First-principles data

1. H-covered Si(001)-2×1, strained by −1.5% in its plane, neutral Ge atom on Si's site, 2.29 nm² cell: HSE06-D3(BJ)//r²SCAN+rVV10 (remark: r2SCAN+rVV10 missed its lab check) segregation energy from the ninth atomic layer to the top atomic layer (negative if favourable) 0.08 eV, segregation energy from the ninth atomic layer to the second atomic layer (negative if favourable) -0.01 eV, segregation energy from the ninth atomic layer to the third atomic layer (between the dimer rows) (negative if favourable) -0.03 eV, segregation energy from the ninth atomic layer to the third atomic layer (under a dimer row) (negative if favourable) 0.03 eV, segregation energy from the ninth atomic layer to the fourth atomic layer (between the dimer rows) (negative if favourable) -0.03 eV, segregation energy from the ninth atomic layer to the fourth atomic layer (under a dimer row) (negative if favourable) 0.04 eV
2. hydrogen-passivated silicon (001) surface with 2×1 periodicity, neutral P atom on Si's site, 2.36 nm² cell: HSE06-D3(BJ)//r²SCAN+rVV10 (remark: r2SCAN+rVV10 missed its lab check; its electronic state is in doubt) segregation energy from the ninth atomic layer to the top atomic layer (negative if favourable) 0.05 eV, segregation energy from the ninth atomic layer to the second atomic layer (negative if favourable) -0.06 eV, segregation energy from the ninth atomic layer to the third atomic layer (between the dimer rows) (negative if favourable) 0.25 eV, segregation energy from the ninth atomic layer to the third atomic layer (under a dimer row) (negative if favourable) -0.23 eV, segregation energy from the ninth atomic layer to the fourth atomic layer (between the dimer rows) (negative if favourable) 0.18 eV, segregation energy from the ninth atomic layer to the fourth atomic layer (under a dimer row) (negative if favourable) -0.10 eV
3. H-covered Si(001)-2×1, strained by −3.0% in its plane, neutral C atom on Si's site, 2.22 nm² cell: r²SCAN+rVV10 (remark: this method missed its lab check) segregation energy from the ninth atomic layer to the top atomic layer (negative if favourable) -0.75 eV, segregation energy from the ninth atomic layer to the second atomic layer (negative if favourable) -0.56 eV, segregation energy from the ninth atomic layer to the third atomic layer (between the dimer rows) (negative if favourable) 0.32 eV, segregation energy from the ninth atomic layer to the third atomic layer (under a dimer row) (negative if favourable) -0.56 eV, segregation energy from the ninth atomic layer to the fourth atomic layer (between the dimer rows) (negative if favourable) 0.23 eV, segregation energy from the ninth atomic layer to the fourth atomic layer (under a dimer row) (negative if favourable) -0.42 eV
4. clean Si(001)-2×1, calculated in a cell of four dimers, neutral Sn atom on Si's site, 1.18 nm² cell: RPBE//r²SCAN+rVV10 (remark: r2SCAN+rVV10 missed its lab check) segregation energy from the ninth atomic layer to the top atomic layer (negative if favourable) -1.09 eV, segregation energy from the ninth atomic layer to the second atomic layer (negative if favourable) -0.33 eV, segregation energy from the ninth atomic layer to the third atomic layer (between the dimer rows) (negative if favourable) -0.34 eV, segregation energy from the ninth atomic layer to the third atomic layer (under a dimer row) (negative if favourable) -0.15 eV, segregation energy from the ninth atomic layer to the fourth atomic layer (between the dimer rows) (negative if favourable) -0.23 eV, segregation energy from the ninth atomic layer to the fourth atomic layer (under a dimer row) (negative if favourable) 0.10 eV